DFT results

orthorhombic Cl3CsCu2 (Cmcm), +1.6% (001) biaxial strain by DFT (r2SCAN) => maximum first-shell Cs–neighbour separation r_max 3.620 angstrom, out-of-plane strain normal to (001) -1.238 %